{"compound": "YRu2GeSi", "space_group": "I4mm", "method": "r2SCAN", "remark": "doubtful: the average over energy may be far from the value at the Fermi level itself, and can even change the other way", "average DOS within approximately ±0.2 eV of the Fermi level [states/eV per atom]": 0.462}